Computed values

- MoRu₃Zr₄ (space group P4/mmm): r2SCAN meta-GGA orbital-resolved DOS at E_F for Zr 4d (eV⁻¹ per Zr atom) 0.32, orbital-resolved DOS at E_F for Mo 4d (eV⁻¹ per Mo atom) 1.37, orbital-resolved DOS at E_F for Ru 4d (eV⁻¹ per Ru atom) 0.28
- YAgSnS3 (space group Pnma): HSE06 hybrid DFT calculated VBM–CBM gap 2.28 eV